Within PET-OMat-S (machine-learned potential), BaCaSr<sub>2</sub>Au<sub>8</sub> (space group C2/m, monoclinic) (remark: doubtful: the cell and its end members may not have kept one structure) is found to have a mixing enthalpy with respect to Immm BaSrAu<sub>4</sub> and Immm CaSrAu<sub>4</sub> of 12.07 meV per atom.